Calculated properties

crystal, symmetry, method, shear modulus [GPa], modulus of elasticity in tension [GPa]
BaSrMgSi2O7, P21, r2SCAN, 46, 117
SrAs2S4, P1, r2SCAN, 10, 25